Relaxed structures from a DFT study of the gas-phase protolysis Al(CH3)2Cl + CH3C(O)OH → Al(CH3C(O)O)(CH3)2 + HCl

They can include metastable forms and fragments. Learned potentials proposed many of the starting structures.

The reactants' complex (1 Al, 4 C, 1 Cl, 10 H and 2 O atoms, singlet), relaxed in ωB97X-D3(BJ):
18
pbc="F F F"
Al -1.119 0.442 0.347
C -1.404 -0.286 2.132
H -1.582 -1.376 2.111
H -2.282 0.176 2.614
H -0.541 -0.103 2.796
C -2.318 0.176 -1.167
H -3.283 0.686 -1.003
H -1.896 0.58 -2.103
H -2.54 -0.892 -1.335
Cl -0.439 2.555 0.457
C 2.746 -0.985 -0.854
H 3.467 -0.534 -1.548
H 3.285 -1.268 0.065
H 2.286 -1.883 -1.282
C 1.688 0.003 -0.476
O 0.531 -0.364 -0.221
O 2.082 1.242 -0.411
H 1.319 1.83 -0.121
